formula; symmetry; case; functional; remark; result; observed
orthorhombic KMg₄P₃O₁₂; Pnnm, no. 58; -; r2SCAN meta-GGA; -; cell volume per atom 12.1 Å³ per atom; -
orthorhombic Ta₂HfC₃; Immm, no. 71; (103) surface plane; r2SCAN+rVV10; -; surface energy γ 2.11 J/m^2; -
rhombohedral PtNiLa₃; R3, no. 146; (01-15) surface plane, no spin; r2SCAN meta-GGA; -; surface energy γ 0.81 J/m^2; -
monoclinic Zn₁₆Si₁₆Sb₃₁N; C2, no. 5; (100) surface plane; r2SCAN meta-GGA; may be polar; surface energy γ 0.71 J/m^2; -
Mg2AlAsN4; P1; -; r2SCAN meta-GGA; -; "modulus of rigidity (G) 90 GPa; Young's modulus E 227 GPa"; -
monoclinic Al₂Zn₂S₅; P2₁, no. 4; -; HSE06 hybrid DFT; -; cell volume per atom 21.1 Å³ per atom; -
orthorhombic GaCd₂AgS₄; Pmn2₁, no. 31; -; r2SCAN meta-GGA; -; "mass per unit volume 4.70 g/cc; E_hull (compound itself excluded from the hull) -1 meV atom⁻¹; cohesive energy 3.17 eV per atom"; density = 4.7557 g/cm³ (orthorhombic, X-ray density)
monoclinic barium thiocyanate (Ba(SCN)₂); C2/c, no. 15; (31-1) surface plane; r2SCAN meta-GGA; -; surface energy γ 0.22 J/m^2; -